crystal, space group, functional, cell volume per atom [A^3/atom]
Fe2Rh3Si, P-3m1, r2SCAN, 13.1
Ti3V2Mo3C8, "P63/mmc, #194", r2SCAN, 9.8